First-principles data

Within Boltzmann equation in the hybrid HSE06, MgVO3 in Cmcm is found to have a relative coherence contribution to the lattice thermal conductivity at 600 K (BTE, HSE06) of 8.22 % and a mean relative phonon linewidth at 600 K (BTE, HSE06) of 3.67 %.